DFT results

a hexagonal Nb₂MoCN₂(11-20) slab [P-6m2] (7.4 Å thick layer) was studied in r2SCAN, where its workfunction equals 4.16 eV.
a hexagonal NiSe(10-10) slab [P6₃/mmc] (12.7 Å thick layer) was studied in r2SCAN, where its workfunction equals 5.21 eV.
Within PBE, a monoclinic Mg₂Zn(001) slab [C2/c] (10.0 Å thick layer) is found to have a workfunction of 3.84 eV.
Within PBE+D3(BJ), a cubic Mg₂Sn(110) slab (11.9 Å thick layer) is found to have a workfunction of 3.85 eV.
Within vdW-DF-cx, the (10-10) surface of VCrSe2 [P-3m1] (6.3 Å film) (remark: not the ground state) is found to have a workfunction of 4.46 eV.
a hexagonal Mn₃Sn(0001) slab [P6₃/mmc] (6.5 Å thick layer) was studied in r2SCAN, where its workfunction equals 4.24 eV.
Within PBEsol, a tetragonal PtNiAl₂(100) slab [I4/mmm] (8.3 Å thick layer) is found to have a workfunction of 4.78 eV.
an orthorhombic ZrWSi(010) slab [Ima2] (6.2 Å thick layer) was studied in PW91, where its workfunction equals 3.02 eV.
Within PBE, an orthorhombic ZrTaIr₂Si₂(100) slab [Pmn2₁] (5.8 Å thick layer) is found to have a workfunction of 4.54 eV.
Within PBE, a (0001)-oriented film of In (~14 Å thick, outermost In replaced by Bi) is found to have a workfunction of 3.92 eV.
a hexagonal TaWN₂(11-20) slab [P-6m2] (4.3 Å thick layer) was studied in r2SCAN, where its workfunction equals 4.03 eV.
Within PBE, a (100)-oriented film of MnP (~8 Å thick, outermost P replaced by Te) is found to have a workfunction of 4.38 eV.